hybrid DFT (HSE06) run on Al₇Co₂Fe₂ in C2/m finished: density of states N(E) averaged over approximately EF ± 0.4 eV = 0.160 states/eV per atom, DOS spin polarization near EF = 14.17 %, maximum local spin moment = 2.443 μB